* ordered Ta0.5Nb0.5WO4 [Cmm2]: PET-OMAD-S (machine-learned potential) volume 11.4 Å³ per atom
* B6P5N [Cm], neutral P vacancy defect (site 3 of 3), 36 atoms/cell: LDA (remark: doubtful: the moment doesn't fit the electron count, so bands are partly filled on this k-mesh) net spin moment of the cell 0.607 μB, largest spin moment on one atom 0.092 μB
* ordered Sc2In0.5Ga0.5 [P-6m2]: PBE (remark: doubtful) density of states within about 0.4 eV of the Fermi level 1.091 states/eV per atom
* ordered Sn0.5Ge0.5O2, (001) surface slab, ~8 Å thick ({101} of the parent tetragonal lattice): PBEsol lattice constant a 4.637 Å, lattice constant b 5.473 Å, mean distance to the nearest neighbour 1.886 Å, height between the outermost atoms 6.757 Å